Simulation summary

According to r2SCAN+rVV10, triclinic Nb$_{2}$SiO$_{7}$ in P$\bar{1}$, no. 2 has a theoretical least direct gap of 3.15 eV. At the HSE06+D3 level, orthorhombic WOI$_{2}$ in Pmmn, no. 59 shows a theoretical least direct gap of 0.66 eV and a density of 7.05 g/cm³.